First-principles data

- Si3N4(0001) (β phase, NH2: 6.0 nm⁻², NH: 6.0 nm⁻²), intact adsorbed TiF4, coverage 0.67 per nm²: r²SCAN on r²SCAN+rVV10 geometries adsorption-induced vacuum level shift ΔE_vac (relative to the surface without adsorbate) 1.01 eV
- non-crystalline SiO2 carrying 4.1 Si-CH3 terminations per nm² of surface, reacted BF3 (split into CH3BF2 (with CH3 from the slab, with no bond to the surface) and F (on Si)), coverage 0.69 per nm²: r²SCAN on r²SCAN+rVV10 geometries (remark: one small patch, and a learned potential made the glass; other products may be lower) adsorption-induced vacuum level shift ΔE_vac (relative to the surface without adsorbate) 0.33 eV
- hydroxylated hexagonal La2O3(0001), with 10.0 OH per nm², adsorbed product of the step O-H* + O-Hf(NMe2)3* → (O)2Hf(NMe2)2* + HNMe2 (earlier: Hf(NMe2)4 binds at O-H and loses NMe2 as HNMe2), coverage 0.83 per nm²: r²SCAN on r²SCAN+rVV10 geometries (remark: one of several forms of this termination; the surface is metastable, as it has a lower form; the product may have lower forms) adsorption-induced vacuum level shift ΔE_vac (relative to the surface without adsorbate) 0.72 eV
- OH-terminated m-HfO2(-111) (terminal OH: 2.3 nm⁻², bridging OH: 2.3 nm⁻²), intact adsorbed N2O, coverage 0.76 per nm²: r²SCAN on r²SCAN+rVV10 geometries adsorption-induced vacuum level shift ΔE_vac (relative to the surface without adsorbate) -0.15 eV
- bare α-Al2O3 (0001) substrate, reacted acetic acid (split into C2H3O2 (on Al) and H (on O)), coverage 0.73 per nm²: r²SCAN on r²SCAN+rVV10 geometries (remark: other products may be lower) adsorption-induced vacuum level shift ΔE_vac (relative to the surface without adsorbate) -0.20 eV
- bare monoclinic ZrO2(-111), adsorbed product of the step HfCl4 → HfCl3* + Cl*, coverage 0.75 per nm²: r²SCAN on r²SCAN+rVV10 geometries (remark: the product may have lower forms) adsorption-induced vacuum level shift ΔE_vac (relative to the surface without adsorbate) 0.63 eV
- adsorbate-free Si(100) with buckled Si-Si dimers in a p(2×2) arrangement, intact adsorbed SiH2, coverage 0.85 per nm²: r²SCAN on r²SCAN+rVV10 geometries adsorption-induced vacuum level shift ΔE_vac (relative to the surface without adsorbate) -0.24 eV
- amorphous InGaZnO4 surface with OH at an areal density of 6.9 nm⁻², intact adsorbed CF2, coverage 0.86 per nm²: r²SCAN on r²SCAN+rVV10 geometries (remark: one small patch, and a learned potential made the glass; the surface is metastable, as it has a lower form; a bond of the surface opens) adsorption-induced vacuum level shift ΔE_vac (relative to the surface without adsorbate) 0.45 eV
- hydroxyl-covered anatase TiO2(001) with a terminal OH density of 4.7 × 10¹⁴ cm⁻², adsorbed product of the step O-H* + Ti(OiPr)4 → O-Ti(OiPr)3* + iPrOH, coverage 0.78 per nm²: r²SCAN on r²SCAN+rVV10 geometries (remark: the real surface's full reconstruction is left out; the product may have lower forms) adsorption-induced vacuum level shift ΔE_vac (relative to the surface without adsorbate) -0.51 eV